First-principles data

Within PET-MAD-S 1.6 (machine-learned potential), Ir₃ZnGa₂ [P4/mmm] is found to have a lowest optical phonon at the zone centre (negative if imaginary) of 68.14 cm⁻¹.

Mg2BrI3 [Pm] was studied in PET-MAD-S 1.6+D3(BJ) (machine-learned potential), where its lowest optical phonon at the zone centre (negative if imaginary) equals 67.12 cm⁻¹.

Cs3RbK2Sb2 [P3m1] was studied in PET-MAD-S 1.6+D3(BJ) (machine-learned potential), where its lowest optical phonon at the zone centre (negative if imaginary) equals 32.63 cm⁻¹.

Mg₂NbPd₃ [P4/mmm] was studied in GGA-PBEsol, where its lowest optical phonon at the zone centre (negative if imaginary) equals 83.68 cm⁻¹.

In₄AlPSb₄ [Imm2] was studied in GGA-PBEsol, where its lowest optical phonon at the zone centre (negative if imaginary) equals 32.99 cm⁻¹.

Within GGA-PBEsol, FrRb₄H₅ [Immm] is found to have a lowest optical phonon at the zone centre (negative if imaginary) of 29.42 cm⁻¹.

Co₃Al₄ [R3̄m] was studied in GGA-PBEsol, where its lowest optical phonon at the zone centre (negative if imaginary) equals 143.9 cm⁻¹.

Within PET-OMat-S (machine-learned potential), BPSe₄ [I4̄] is found to have a lowest optical phonon at the zone centre (negative if imaginary) of 97.29 cm⁻¹.

Within PET-OMat-S (machine-learned potential), Ta₃NbC₂N₂ [P6̄m2] is found to have a lowest optical phonon at the zone centre (negative if imaginary) of 82.10 cm⁻¹.

Zr₂WVC₄ [R3m] was studied in PET-OMAD-S (machine-learned potential), where its lowest optical phonon at the zone centre (negative if imaginary) equals 105.8 cm⁻¹.

Rh₆CuAl₅ [Cmmm] was studied in PET-MAD-S 1.6 (machine-learned potential), where its lowest optical phonon at the zone centre (negative if imaginary) equals 108.2 cm⁻¹.

Within r²SCAN, Ni₂AuCu [I4̄m2] (remark: doubtful) is found to have a lowest optical phonon at the zone centre (negative if imaginary) of 30.92 cm⁻¹.